Calculated properties

formula  theory  reaction enthalpy at 298 K [kJ/mol]
the gas-phase reaction Si(CH3)3(OC(CH3)(CHC(CH3)(O))) → Si(CH3)3(OC(CH3)(CHCO)) + CH3  ωB97M(2)//PBE0-D3(BJ)  355.1